Simulation summary

According to anisotropic Eliashberg theory in PBEsol, ZrTaC<sub>2</sub> in R-3m has an anisotropic Eliashberg T<sub>c</sub> of 2.6 K.

According to anisotropic Eliashberg theory in PBEsol, Ta4N5 in I4/m has an anisotropic Eliashberg T<sub>c</sub> of 5.3 K.

At the anisotropic Eliashberg theory in PBEsol level, Y<sub>3</sub>As<sub>2</sub>Se in Immm shows an anisotropic Eliashberg T<sub>c</sub> of 0.0 K.

At the anisotropic Eliashberg theory in PBEsol level, Sc<sub>4</sub>ZrN<sub>4</sub> in I4/m shows an anisotropic Eliashberg T<sub>c</sub> of 0.0 K.